Calculated properties

Q: What does PBEsol on HSE06 geometries give for Ca substituting for Ga neighboring P substituting for N in alpha-GaN (charge 0, spin 1/2, about C3v symmetry, nucleus: Ga with 4 N at 1.94 to 1.95 Å, 4.48 Å from the atom with the most spin, mean of 6 alike) (remark: the isotropic part lacks core polarization)?
A: The gallium-69 contact hyperfine constant is -6.46 MHz and the Ga-69 dipolar hyperfine constant A_dip (A∥ = A_iso + 2A_dip) is 1.31 MHz.